With rVV10, we obtain for C6H22F4N2Sn (#2) a wavenumber of the lowest-lying optical phonon at the Brillouin zone centre (negative if imaginary) of 56.77 cm-1.

Calculations on the barium cadmium antimonide Ba2CdSb2 (#36) with GLLB-SC yield an electron effective mass of 0.18 m_e.

Calculations on RuIrNi4Al2C (#123) (+3.6% uniaxial strain along [110], other dimensions held) with optPBE-vdW yield a density of states within about 0.4 eV of the Fermi energy of 0.668 states/eV per atom.

Calculations on Sc4AgNi2Cd (R-3m) with BEEF-vdW yield a heat of formation of -0.3 eV atom⁻¹.

With WC, we obtain for In4S4SeTe (C2/m) a density of states within about 0.2 eV of the Fermi energy of 0.408 states/eV per atom.

With HSE06 hybrid DFT, we obtain for the rubidium potassium sodium antimonide RbKNaSb (#186) a ρ of 2.806 g/cm³, a mean nearest-neighbour distance of 3.498 Å, a lattice constant a of 5.675 Å, a unit-cell edge length c of 11.43 Å and a smallest separation between any sodium atom and another atom of 3.276 Å.

Calculations on the barium scandium silver oxide Ba2ScAgO4 (#123) with SevenNet-0 (machine-learned potential) yield an isotropic shear modulus μ (Hill approximation) of 31.94 GPa, a Young's modulus (Voigt–Reuss–Hill average) of 84.00 GPa, an elastic constant C11 of 146.0 GPa, an elastic constant C12 of 40.32 GPa, an elastic constant C13 of 35.31 GPa and an elastic constant C33 of 168.2 GPa.

With MACE-MPA-0+D3(BJ) (machine-learned potential), we obtain for CsMg4SbBi2 (#123) a wavenumber of the lowest-lying optical phonon at the Brillouin zone centre (negative if imaginary) of 42.36 cm-1.